Relaxed structures from a DFT study of Be on Ga's site at the Ga core of the perfect 60° dislocation in GaAs (F-43m)

They can include metastable forms and reference structures, such as a clean host or a free molecule. Learned potentials proposed many of the starting structures, and made any amorphous part.

The defect in the dipole's cell (As288BeGa287, charge +1), relaxed in r2SCAN:
576
Lattice="18.9511 -19.7375 -0.8986 22.6495 19.7375 0.508 0 0 16.0337" pbc="T T T"
As 24.974 -0.353 -0.219
As 23.032 -3.684 0.008
Ga 18.339 -2.875 -0.008
Ga 25.333 -2.8 0.008
Ga 23.193 -6.15 0.137
As 16.096 -3.749 0.082
As 20.64 -16.861 0.21
Ga 23.021 -16.023 0.206
As 23.189 -13.556 0.236
As 25.609 -10.269 0.23
Ga 20.933 -9.444 0.221
As 20.883 -6.98 0.16
As 27.959 -6.912 0.204
Ga 16.27 -6.191 0.22
As 30.325 -3.42 0.188
Ga 16.112 -16.04 0.266
As 16.274 -13.584 0.329
Ga 25.554 -12.76 0.251
Ga 18.578 -12.74 0.265
As 18.627 -10.281 0.267
Ga 27.956 -9.429 0.27
Ga 30.298 -5.972 0.272
Ga 14.069 -9.482 0.385
As 14.012 -7.059 0.388
Ga 11.643 -3.014 0.411
As 11.135 -0.641 0.384
As 11.785 -10.293 0.514
Ga 32.855 -2.741 0.493
Ga 9.474 -6.371 0.621
As 7.162 -7.055 0.727
As 9.47 -3.988 0.748
As 40.422 -0.438 0.664
As 33.484 -0.319 0.737
Ga 35.891 0.435 0.692
As 36.451 2.861 0.839
Ga 5.17 -2.856 0.878
Ga 1.192 0.439 1.047
Ga 32.131 3.961 1.008
Ga 34.44 7.038 0.962
As 5.707 -0.439 1.073
Ga 8.132 0.336 1.069
As 8.82 2.747 1.139
As 32.128 6.35 1.067
As 29.9 3.099 1.155
Ga 27.561 7.062 1.241
Ga 29.813 10.273 1.166
Ga 11.357 3.456 1.268
As 11.315 6.006 1.252
Ga 13.652 6.926 1.329
As 13.657 9.447 1.276
As 27.522 9.485 1.261
Ga 25.331 13.585 1.341
Ga 25.482 3.7 1.369
As 18.407 6.149 1.412
As 25.319 6.157 1.351
Ga 20.716 6.975 1.407
As 20.67 9.439 1.379
Ga 16.002 10.271 1.35
Ga 22.975 10.273 1.353
As 23.029 12.733 1.381
As 16.063 12.759 1.355
Ga 18.422 13.554 1.397
As 25.505 16.039 1.422
As 14.447 -0.537 1.548
As 16.256 2.835 1.468
As 23.225 2.852 1.512
Ga 18.563 3.682 1.497
As 18.619 16.019 1.459
Ga 20.991 16.859 1.466
As 21.387 -0.433 1.747
As 28.212 -0.338 1.656
Ga 16.682 0.389 1.671
Ga 23.664 0.404 1.693
As 19.521 -3.709 2.019
Ga 21.805 -2.875 1.978
Ga 30.22 0.864 2.049
As 26.606 -3.646 2.051
Ga 14.931 -2.922 2.067
Ga 28.932 -2.701 2.106
Ga 19.529 -16.024 2.22
Ga 22.039 -12.731 2.24
As 22.095 -10.264 2.228
Ga 24.426 -9.445 2.222
As 17.423 -7.01 2.225
As 24.393 -6.969 2.157
Ga 19.704 -6.166 2.154
Ga 26.721 -6.12 2.183
As 17.193 -16.887 2.259
As 19.708 -13.564 2.263
Ga 15.177 -12.733 2.345
As 29.119 -10.314 2.293
Ga 17.485 -9.459 2.275
As 31.474 -6.882 2.305
As 15.2 -10.297 2.375
Ga 12.872 -6.264 2.409
As 12.746 -3.851 2.396
Ga 10.639 -9.525 2.541
Ga 33.851 -6.121 2.454
As 34.008 -3.636 2.503
As 10.614 -7.125 2.599
Ga 36.441 -2.867 2.568
As 36.961 -0.434 2.684
Ga 39.341 0.414 2.675
Ga 6.074 -6.211 2.754
Ga 8.46 -3.092 2.793
Ga 32.526 0.716 2.782
As 6.159 -3.779 2.858
Ga 35.447 3.78 2.86
As 35.535 6.204 2.946
As 2.268 -0.415 3.046
As 33.158 3.07 2.983
As 9.046 -0.725 3.096
Ga 4.646 0.438 3.075
As 5.201 2.865 3.107
Ga 7.651 3.625 3.137
Ga 30.993 7.108 3.092
As 30.964 9.511 3.149
Ga 28.76 3.891 3.172
As 7.759 6.116 3.161
As 28.715 6.302 3.233
Ga 10.139 6.896 3.234
As 12.669 2.709 3.312
As 24.115 9.441 3.348
Ga 12.488 10.326 3.259
Ga 26.394 10.298 3.28
As 26.426 12.736 3.33
Ga 13.147 0.242 3.43
As 26.597 2.896 3.42
Ga 14.991 3.638 3.428
As 14.879 6.124 3.358
As 21.886 6.152 3.417
Ga 17.209 6.964 3.402
Ga 24.171 6.986 3.357
As 17.18 9.442 3.364
Ga 19.509 10.259 3.382
As 19.572 12.726 3.399
Ga 21.9 13.559 3.394
Ga 24.431 16.888 3.44
As 19.774 2.855 3.527
Ga 22.056 3.694 3.495
As 22.098 16.02 3.461
As 17.908 -0.44 3.72
Ga 20.179 0.409 3.71
Ga 27.073 0.474 3.676
As 24.835 -0.432 3.774
As 23.019 -3.703 4.015
Ga 18.34 -2.875 4
Ga 25.332 -2.865 4.013
Ga 23.187 -6.166 4.145
As 16.097 -3.748 4.09
As 20.64 -16.861 4.218
Ga 23.021 -16.023 4.214
As 23.189 -13.556 4.244
As 25.609 -10.269 4.237
Ga 20.93 -9.449 4.229
As 20.877 -6.987 4.168
As 27.96 -6.914 4.211
Ga 16.271 -6.191 4.228
As 30.331 -3.422 4.184
Ga 16.113 -16.04 4.273
As 16.273 -13.584 4.337
Ga 25.554 -12.76 4.259
Ga 18.578 -12.741 4.273
As 18.625 -10.284 4.275
Ga 27.956 -9.431 4.277
Ga 30.301 -5.977 4.276
Ga 14.07 -9.482 4.394
As 14.013 -7.058 4.396
Ga 11.643 -3.013 4.419
As 11.136 -0.64 4.393
As 11.785 -10.292 4.523
Ga 32.862 -2.743 4.501
Ga 9.475 -6.37 4.63
As 7.162 -7.053 4.736
As 40.422 -0.439 4.671
As 33.489 -0.319 4.741
Ga 35.896 0.437 4.698
As 9.47 -3.987 4.757
As 36.452 2.862 4.846
Ga 5.17 -2.856 4.886
Ga 32.135 3.963 5.016
Ga 34.442 7.039 4.97
As 5.707 -0.44 5.081
Ga 8.132 0.335 5.077
Ga 1.192 0.439 5.055
As 8.82 2.747 5.147
As 32.129 6.352 5.075
As 29.898 3.108 5.166
Ga 29.814 10.276 5.175
Ga 11.358 3.456 5.277
As 11.315 6.005 5.26
Ga 13.652 6.926 5.338
Ga 27.564 7.068 5.253
As 13.657 9.447 5.284
As 27.522 9.49 5.27
Ga 25.332 13.585 5.349
Ga 25.461 3.726 5.422
As 18.408 6.149 5.42
As 25.316 6.175 5.366
Ga 20.716 6.975 5.416
As 20.671 9.438 5.387
Ga 16.002 10.27 5.359
Ga 22.977 10.27 5.359
As 23.029 12.731 5.389
As 16.063 12.759 5.363
Ga 18.422 13.553 5.405
As 25.505 16.039 5.43
As 16.256 2.836 5.476
As 23.218 2.853 5.522
Ga 18.564 3.683 5.506
As 18.619 16.019 5.466
Ga 20.992 16.859 5.473
As 14.448 -0.536 5.555
Ga 16.684 0.389 5.677
Ga 23.64 0.412 5.739
As 21.373 -0.439 5.76
As 28.271 -0.362 5.775
As 19.52 -3.712 6.028
Ga 21.803 -2.88 5.99
As 26.609 -3.655 6.068
Ga 14.931 -2.922 6.075
Ga 28.957 -2.766 6.126
Ga 30.264 0.895 6.077
Ga 19.53 -16.024 6.228
Ga 22.039 -12.732 6.248
As 22.094 -10.266 6.236
Ga 24.426 -9.449 6.231
As 17.422 -7.01 6.234
As 24.392 -6.973 6.167
Ga 19.704 -6.168 6.163
Ga 26.722 -6.132 6.192
As 17.194 -16.887 6.267
As 19.708 -13.565 6.271
As 29.119 -10.315 6.301
Ga 17.485 -9.459 6.284
As 31.475 -6.883 6.313
Ga 15.179 -12.732 6.354
As 15.2 -10.296 6.384
Ga 12.872 -6.264 6.417
As 12.746 -3.851 6.404
Ga 10.639 -9.524 6.549
Ga 33.852 -6.123 6.462
As 34.012 -3.638 6.511
As 10.614 -7.125 6.608
Ga 36.445 -2.867 6.576
As 36.963 -0.434 6.692
Ga 39.342 0.415 6.683
Ga 6.074 -6.21 6.763
Ga 8.461 -3.092 6.801
Ga 32.565 0.723 6.794
As 6.16 -3.778 6.867
Ga 35.456 3.785 6.869
As 33.167 3.08 6.992
As 35.538 6.208 6.955
As 9.047 -0.725 7.104
As 2.268 -0.416 7.054
Ga 4.646 0.437 7.083
As 5.201 2.865 7.115
Ga 7.65 3.625 7.145
Ga 30.995 7.11 7.102
Ga 28.764 3.898 7.189
As 7.759 6.116 7.17
As 28.716 6.307 7.244
Ga 10.139 6.895 7.243
As 30.965 9.512 7.158
As 12.669 2.709 7.32
Ga 12.488 10.325 7.267
Ga 26.394 10.3 7.29
As 26.426 12.738 7.339
Ga 13.149 0.242 7.439
As 26.601 2.904 7.444
Ga 14.992 3.638 7.436
As 14.88 6.124 7.366
As 21.885 6.152 7.427
Ga 17.209 6.963 7.411
Ga 24.167 6.994 7.375
As 17.18 9.441 7.372
As 24.114 9.447 7.359
Ga 19.51 10.259 7.391
As 19.572 12.726 7.407
Ga 21.901 13.558 7.402
Ga 24.431 16.887 7.448
As 19.772 2.854 7.538
Ga 22.053 3.694 7.513
As 22.098 16.019 7.469
As 17.903 -0.442 7.73
Ga 20.171 0.407 7.726
Ga 27.057 0.487 7.743
As 24.829 -0.435 7.794
As 23.019 -3.705 8.026
Ga 18.339 -2.876 8.009
Ga 25.332 -2.871 8.031
As 16.097 -3.749 8.098
As 20.64 -16.861 8.227
Ga 23.02 -16.024 8.222
As 25.608 -10.271 8.247
Ga 20.931 -9.45 8.238
As 20.877 -6.988 8.177
As 27.96 -6.918 8.222
Ga 16.27 -6.191 8.237
Ga 23.187 -6.169 8.155
As 30.337 -3.435 8.207
Ga 16.116 -16.04 8.282
As 16.274 -13.584 8.345
As 23.188 -13.557 8.253
Ga 25.554 -12.761 8.268
Ga 18.578 -12.741 8.282
As 18.625 -10.284 8.284
Ga 27.956 -9.435 8.287
Ga 30.303 -5.988 8.289
Ga 14.07 -9.482 8.402
As 14.012 -7.058 8.405
Ga 11.644 -3.013 8.428
As 11.137 -0.64 8.401
As 11.785 -10.292 8.532
Ga 32.872 -2.745 8.51
Ga 9.475 -6.37 8.638
As 7.162 -7.053 8.745
As 40.421 -0.438 8.68
Ga 35.904 0.436 8.708
As 9.471 -3.987 8.765
As 33.499 -0.323 8.755
Ga 5.17 -2.856 8.895
As 36.455 2.862 8.855
Ga 32.136 3.963 9.027
Ga 34.442 7.039 8.98
As 5.707 -0.439 9.09
Ga 8.132 0.335 9.086
Ga 1.191 0.439 9.063
As 32.129 6.352 9.084
As 8.82 2.747 9.155
As 29.901 3.106 9.178
Ga 29.814 10.276 9.184
Ga 11.357 3.456 9.285
As 11.315 6.006 9.268
Ga 13.652 6.927 9.346
Ga 27.563 7.068 9.267
As 13.656 9.448 9.294
As 27.522 9.49 9.28
As 18.408 6.148 9.43
As 25.316 6.174 9.379
Ga 20.716 6.974 9.427
As 20.671 9.438 9.396
Ga 16.002 10.27 9.367
Ga 22.976 10.271 9.372
As 23.029 12.732 9.399
As 16.063 12.758 9.372
Ga 18.422 13.553 9.414
Ga 25.331 13.585 9.359
As 25.504 16.039 9.439
As 16.257 2.835 9.485
As 23.218 2.852 9.536
Ga 18.564 3.682 9.518
Ga 25.461 3.726 9.453
As 18.619 16.019 9.475
Ga 20.992 16.859 9.482
As 14.449 -0.536 9.565
Ga 16.684 0.388 9.689
As 21.372 -0.439 9.772
As 28.268 -0.357 9.818
Ga 23.639 0.411 9.766
As 19.52 -3.712 10.036
Ga 21.803 -2.881 10.002
As 26.608 -3.654 10.082
Ga 14.932 -2.922 10.084
Ga 28.956 -2.763 10.143
Ga 30.266 0.895 10.094
Ga 19.53 -16.024 10.238
As 22.095 -10.266 10.245
Ga 24.427 -9.448 10.241
As 17.422 -7.01 10.242
As 24.392 -6.973 10.176
Ga 19.703 -6.168 10.173
Ga 26.721 -6.131 10.202
As 17.194 -16.887 10.276
As 19.709 -13.565 10.28
Ga 22.039 -12.732 10.257
As 29.119 -10.315 10.311
Ga 17.485 -9.459 10.292
As 31.474 -6.881 10.329
Ga 15.179 -12.732 10.362
As 15.2 -10.296 10.393
Ga 12.872 -6.264 10.426
As 12.746 -3.851 10.413
Ga 33.852 -6.123 10.472
As 34.011 -3.638 10.524
Ga 10.639 -9.525 10.558
As 10.614 -7.125 10.616
Ga 36.445 -2.867 10.585
As 36.964 -0.434 10.704
Ga 39.343 0.415 10.693
Ga 6.074 -6.211 10.772
Ga 8.46 -3.092 10.81
Ga 32.568 0.723 10.803
As 6.159 -3.779 10.876
Ga 35.458 3.785 10.878
As 33.169 3.079 11.001
As 35.538 6.208 10.964
As 9.046 -0.725 11.112
As 2.267 -0.415 11.063
Ga 4.646 0.438 11.092
As 5.201 2.865 11.124
Ga 30.993 7.108 11.111
Ga 7.65 3.625 11.154
Ga 28.76 3.891 11.204
As 7.759 6.116 11.179
As 30.964 9.511 11.167
As 12.669 2.709 11.329
As 28.715 6.301 11.254
Ga 10.139 6.895 11.252
Ga 12.488 10.326 11.278
Ga 26.394 10.298 11.3
As 26.426 12.737 11.348
Ga 13.147 0.241 11.447
Ga 14.991 3.638 11.445
As 14.879 6.123 11.375
As 21.886 6.15 11.437
Ga 17.209 6.963 11.419
Ga 24.17 6.988 11.392
As 17.18 9.441 11.381
As 24.115 9.443 11.37
Ga 19.509 10.259 11.399
As 19.572 12.726 11.416
Ga 21.9 13.56 11.411
As 19.775 2.854 11.548
As 26.599 2.894 11.467
Ga 22.059 3.692 11.532
As 22.097 16.02 11.478
Ga 24.431 16.888 11.457
As 17.908 -0.44 11.741
Ga 20.18 0.407 11.743
As 24.832 -0.428 11.813
Ga 27.074 0.476 11.815
As 23.018 -3.703 12.036
Ga 18.34 -2.875 12.019
Ga 25.33 -2.863 12.045
As 16.097 -3.749 12.107
As 20.64 -16.861 12.236
Ga 23.021 -16.023 12.231
Ga 20.931 -9.45 12.247
As 20.877 -6.987 12.186
As 27.959 -6.914 12.233
Ga 16.27 -6.191 12.246
Ga 23.187 -6.165 12.165
As 30.327 -3.417 12.229
Ga 16.114 -16.041 12.292
As 23.189 -13.556 12.262
Ga 25.554 -12.76 12.277
Ga 18.578 -12.742 12.291
As 18.625 -10.284 12.293
As 25.608 -10.269 12.256
Ga 27.956 -9.431 12.296
Ga 30.298 -5.975 12.303
As 16.274 -13.584 12.354
Ga 14.069 -9.483 12.411
As 14.012 -7.059 12.414
Ga 11.643 -3.014 12.436
As 11.136 -0.641 12.409
As 11.784 -10.294 12.54
Ga 32.865 -2.74 12.519
Ga 9.475 -6.371 12.647
As 40.422 -0.438 12.69
Ga 35.899 0.436 12.719
As 7.162 -7.054 12.753
As 9.47 -3.988 12.774
As 33.493 -0.32 12.768
Ga 5.17 -2.856 12.903
As 36.454 2.861 12.865
Ga 32.131 3.958 13.035
Ga 34.44 7.037 12.988
As 5.707 -0.439 13.098
Ga 8.132 0.335 13.094
Ga 1.191 0.439 13.073
As 32.127 6.347 13.093
As 8.82 2.747 13.164
As 29.9 3.095 13.187
Ga 29.813 10.274 13.193
Ga 11.357 3.456 13.293
As 11.315 6.005 13.277
Ga 27.561 7.063 13.278
As 13.657 9.447 13.303
As 27.522 9.486 13.289
As 18.407 6.148 13.438
As 25.318 6.16 13.391
Ga 13.652 6.926 13.355
Ga 20.716 6.975 13.435
As 20.67 9.439 13.404
Ga 16.002 10.27 13.376
Ga 22.975 10.273 13.379
As 23.028 12.733 13.407
As 16.063 12.758 13.381
Ga 18.422 13.553 13.422
Ga 25.331 13.585 13.367
As 25.504 16.039 13.447
As 16.255 2.835 13.493
As 23.227 2.845 13.546
Ga 18.563 3.682 13.526
Ga 25.483 3.707 13.499
As 18.619 16.019 13.485
Ga 20.991 16.86 13.491
As 14.446 -0.537 13.573
Ga 16.681 0.388 13.696
As 21.389 -0.431 13.786
Ga 23.671 0.401 13.816
As 28.178 -0.308 13.945
As 19.522 -3.709 14.044
Ga 21.805 -2.873 14.013
As 26.605 -3.645 14.093
Ga 14.93 -2.923 14.092
Ga 28.931 -2.698 14.147
Ga 30.217 0.878 14.121
Ga 19.529 -16.024 14.246
Ga 24.426 -9.445 14.249
As 24.393 -6.969 14.185
Ga 19.705 -6.165 14.181
Ga 26.719 -6.12 14.21
As 17.193 -16.887 14.285
As 19.709 -13.564 14.289
Ga 22.039 -12.731 14.266
As 22.095 -10.264 14.254
As 29.119 -10.314 14.319
Ga 17.485 -9.458 14.301
As 17.423 -7.009 14.251
As 31.474 -6.881 14.335
Ga 15.178 -12.733 14.371
As 15.2 -10.297 14.401
Ga 12.87 -6.266 14.434
As 12.745 -3.853 14.421
Ga 33.851 -6.121 14.479
As 34.008 -3.637 14.532
Ga 10.635 -9.529 14.566
As 10.612 -7.129 14.625
Ga 36.442 -2.867 14.594
As 36.962 -0.434 14.714
Ga 39.341 0.415 14.702
Ga 6.074 -6.21 14.78
Ga 8.46 -3.092 14.818
Ga 32.534 0.719 14.808
As 6.159 -3.779 14.884
Ga 35.451 3.781 14.886
As 33.162 3.073 15.009
As 35.536 6.205 14.972
As 9.046 -0.725 15.121
As 2.268 -0.415 15.072
Ga 4.646 0.438 15.1
As 5.201 2.865 15.132
Ga 30.985 7.097 15.118
Ga 7.651 3.625 15.162
Ga 28.719 3.86 15.207
As 7.759 6.116 15.187
As 30.96 9.502 15.175
As 12.668 2.708 15.337
As 28.709 6.278 15.26
Ga 10.139 6.896 15.26
Ga 12.487 10.326 15.285
Ga 26.394 10.299 15.307
As 14.879 6.123 15.383
As 21.886 6.151 15.443
Ga 17.208 6.964 15.427
Ga 24.17 6.993 15.392
As 17.18 9.441 15.389
As 24.113 9.447 15.376
Ga 19.509 10.259 15.407
As 19.572 12.727 15.424
As 26.426 12.737 15.356
Ga 21.9 13.559 15.419
Ga 13.147 0.241 15.456
As 26.612 2.753 15.456
Ga 14.991 3.638 15.453
Ga 22.057 3.691 15.528
As 22.097 16.02 15.486
Ga 24.431 16.888 15.465
As 19.773 2.854 15.554
As 17.903 -0.441 15.747
Ga 20.173 0.405 15.743
Be 27.028 0.496 15.742
